Simulation summary

| compound | space group | case | functional | result |
|---|---|---|---|---|
| Hf2NbHgB4 | R-3m | spin-orbit: if heavy | the Boltzmann equation for a metal (r²SCAN, scaled by Ziman's formula, with PBEsol's spin-orbit correction) | phonon-limited resistivity at 77 K by Ziman's formula in r2SCAN, with any correction for spin-orbit coupling 2.18 μΩ cm |
| ZnIn6Pb4 | I4/mmm | - | r2SCAN | bulk modulus 38 GPa |
| Mg4In3H2 | I4/mmm | - | PBEsol | shear modulus 20 GPa; Young's modulus 52 GPa |
| Li3Mg2Si5 | P4/mmm | - | r2SCAN | ratio of the second-greatest to the greatest of the three principal plasma energies 1; share of sunlight that a flat surface absorbs 29 %; transmittance of daylight through a film 10 nm thick 22 %; plasmonic quality −ε1/ε2 at 250 nm 0.85; reflectance at 250 nm 70 %; contrast of the reflectance between polarisations at 250 nm 20 points |
| CsCdBr2Cl | P4/mmm | - | r2SCAN | bulk modulus 31 GPa |
| CuPtF6 | P-1 | - | r²SCAN+U | density 6.40 g/cm³; energy above competing phases -64 meV/atom |
| TaP | P-6m2 | - | r2SCAN | volume 15.8 Å³/atom |
| Cu2SCl | R3m | - | r2SCAN | density 4.36 g/cm³; energy above competing phases -4 meV/atom; cohesive energy 3.48 eV/atom; states at Fermi level 0.55 per eV per atom |